Simulation summary

| formula | symmetry | system | theory | volume [Å³ per atom] |
|---|---|---|---|---|
| K2CdSnCl6 | R-3 | - | DFT (r2SCAN) | 29.5 |
| orthorhombic intermetallic CaMgLa₂ | Pmm2 | - | PET-OMat-S (machine-learned potential) | 34.1 |
| tetragonal intermetallic ZnV₂Ga₄ | I4/mmm | - | r²SCAN+rVV10 | 15.1 |
| orthorhombic intermetallic Ca₂NiPtGa | Imm2 | - | MACE-MPA-0 (machine-learned potential) | 20.7 |
| rhombohedral HgZn₄SeTe₄ | R3m | - | DFT (r2SCAN) | 28.7 |
| Ga4AlN5 | I-4m2 | at 8 GPa | DFT (r2SCAN) | 10.8 |
| tetragonal Ca₂La₄Sn₂AsN | I4/mmm | - | MS0 | 29.8 |
| KInO2 | R-3m | - | PBEsol+D3 | 14.2 |